Computed values

With r²SCAN+rVV10//rev-vdW-DF2, we obtain for CHCHCHCCH on Hf/N-terminated HfN(100) (remark: the same calculation in rev-vdW-DF2 missed its lab check; the program warned about an electronic state) a formation energy ΔEf with respect to gaseous CH4 and H2 of 6.27 eV.

With transition-state theory on HSE06-D3(BJ)//r²SCAN+rVV10, we obtain for the reaction Si4H10(g) → Si2H5* + Si2H5* (dissociative adsorption) at two bonded surface atoms (bare Ge and bare Ge) on otherwise H-terminated Ge(110) (1.36 nm² cell) (remark: r2SCAN+rVV10 missed its lab check on barriers) a common logarithm of the rate constant in s⁻¹ for the adsorbed reactant to cross the barrier at 300 °C of 5.5, a common logarithm of the rate constant in s⁻¹ for the adsorbed reactant to cross the barrier at 400 °C of 6.5 and a common logarithm of the rate constant in s⁻¹ for the adsorbed reactant to cross the barrier at 500 °C of 7.3.

Calculations on tetragonal (P42/nmc) HfO2 with Sc on 6.25% of the cation sites and compensating vacancies on 1.56% of the O sites (stress-free, one quasi-random Hf30Sc2O63 cell) with HSE06 on r²SCAN+rVV10 geometries (remark: not checked against measurements) yield a computed bandgap energy (counting any defect levels) of 5.82 eV.

Calculations on La5Cu4P4O4Cl2 [I4/mmm] (r2SCAN structure) with r²SCAN + spin-orbit coupling + Boltzmann transport with a constant mean free path (remark: the same calculation in r2SCAN missed its lab check; may not be converged; so anisotropic that a polycrystal's value can lie far from the mean; numerically unsure, as it hardly conducts in one direction) yield an apparent carrier density 1/(e·abs(⟨RH⟩)) at 295 K of 0.233 ×10²² cm⁻³.

Calculations on anatase TiO2 co-doped with 1 Lu and 1 Ta on Ti sites per 8 formula units (lowest arrangement found, stress-free, space group P2, the ideal anatase cell's axes a ≤ b, single domain at 0 K and fixed strain) with PBEsol (remark: the same calculation in r2SCAN+rVV10 missed its lab check; functionals disagree on whether it's polar; seems to include a switch that may be irreversible; the cell is polar, so this may be a frozen ferroelectric's response) yield a secant permittivity along b between ±1 MV/cm of 113, a ΔPb at 1 MV/cm (stiffer polarity) of 5.53 μC/cm², an energy-storage density W at E = 1 MV/cm (E ∥ b, stiffer polarity) of 2.72 J/cm³, a field-induced polarization at 1 MV/cm along b in the softer sense of 14.30 μC/cm² and a dielectric energy density at 1 MV/cm applied in the more easily polarised sense of the b axis of 2.96 J/cm³.

With r2SCAN, we obtain for an extra F atom in amorphous Ta2N (in one cell, at the highest saddle of the easiest endless path, with nearby atoms Ta 2.00, Ta 2.18, N 2.23, Ta 2.39, Ta 2.43 Å away) (remark: a learned potential made the glass) an imaginary vibrational frequency of F in the fixed host (lowest of three modes) of 137 cm⁻¹, a partial-Hessian vibrational frequency (only the F atom displaced, middle of three modes) of 228 cm⁻¹ and a fluorine vibrational wavenumber in the fixed host (highest of three modes) of 588 cm⁻¹.

With r²SCAN-D4//ωB97X-D3(BJ), we obtain for the gas-phase dissociative ionization e⁻ + YCl3(OMe2) → YCl2(OMe2) + Cl⁺ + 2 e⁻ (remark: not checked against measurements) a thermodynamic energy threshold E_thr at 0 K of 18.62 eV.

Calculations on the product complex of the gas-phase ligand exchange RuCl4 + AlH3 → RuHCl3 + AlH2Cl (singlet) with r²SCAN-D4//ωB97X-D3(BJ) (remark: not checked against measurements; a ground state's spin is unsure) yield a ΔH(298 K) relative to separated reactants of -299.8 kJ/mol.